Computed values

Ti substituting for Si at the Σ11 (113)[1-10] symmetric tilt grain boundary in fluorite CoSi2, substituting for Si 1.4 Å from the boundary plane, one solute atom per 0.94 nm² by r²SCAN (remark: not checked against measurements) -> segregation energy relative to a substitutional site in bulk CoSi2 (negative = favorable segregation) -0.49 eV
B on an interfacial Si site (coincidence interface, Si-terminated CoSi2(111) / N-terminated WC-type TaN(0001)), substitution at the most open Si site, coverage one solute per 0.86 nm², 7 and 12 surface cells matched, relative rotation 10.9°, TaN strained -2.2% and -2.2% by r²SCAN (remark: not checked against measurements; an idealized interface, with no sites tried inside the TaN; a lower structure may exist; the clean interface may be only metastable) -> segregation energy relative to a substitutional site in bulk CoSi2 (negative = favorable segregation) -0.49 eV